{"compound": "YSb3Se6", "space_group": "P21/m, No. 11", "system": "(201) surface", "method": "r2SCAN+rVV10", "remark": "perhaps lowered by a distortion", "surface formation energy [J/m²]": 0.36}
{"compound": "Ti3Zn2N", "space_group": "P4132, No. 213", "system": "(221) surface", "method": "PBEsol", "surface formation energy [J/m²]": 2.17}
{"compound": "L10 FePt", "space_group": "P4/mmm", "system": "(201) surface", "method": "r²SCAN", "surface formation energy [J/m²]": 2.16}
{"compound": "ZrNiZn4", "space_group": "Cmcm, No. 63", "system": "(150) surface, spin-restricted", "method": "r²SCAN", "surface formation energy [J/m²]": 1.47}
{"compound": "Zn4Se3S", "space_group": "R3m, No. 160", "system": "(11-20) surface", "method": "r²SCAN", "surface formation energy [J/m²]": 0.43}
{"compound": "B20 AuBe", "system": "(100) surface", "method": "r²SCAN", "surface formation energy [J/m²]": 1.15}
{"compound": "Pt7InSi2", "space_group": "I4/mmm, No. 139", "system": "(114) surface", "method": "r²SCAN", "surface formation energy [J/m²]": 1.67}
{"compound": "Rb2Th(AsO4)2", "space_group": "P21/c", "system": "(110) surface", "method": "r2SCAN+rVV10", "surface formation energy [J/m²]": 0.55}
{"compound": "CeN", "space_group": "Fm-3m, No. 225", "system": "(210) surface", "method": "LDA", "surface formation energy [J/m²]": 1.62}
{"compound": "TiVO3", "space_group": "R3c", "system": "(11-20) surface", "method": "r²SCAN", "surface formation energy [J/m²]": 1.66}
{"compound": "CsAsCl4", "space_group": "P21, No. 4", "system": "(001) surface", "method": "r²SCAN", "surface formation energy [J/m²]": 0.06}
{"compound": "MnGa2", "space_group": "P-1, No. 2", "system": "(001) surface", "method": "r²SCAN", "surface formation energy [J/m²]": 0.89}
{"compound": "NaPd5Si2", "space_group": "Immm, No. 71", "system": "(103) surface", "method": "r²SCAN", "surface formation energy [J/m²]": 1.17}
{"compound": "Zn2Sn2As3P", "space_group": "C2, No. 5", "system": "(101) surface", "method": "r2SCAN+rVV10", "surface formation energy [J/m²]": 0.87}
{"compound": "HoCd4", "space_group": "Imma, No. 74", "system": "(100) surface", "method": "r²SCAN", "surface formation energy [J/m²]": 0.83}
{"compound": "hexagonal YInO3", "space_group": "P63cm, No. 185", "system": "(11-20) surface", "method": "r²SCAN", "surface formation energy [J/m²]": 1.03}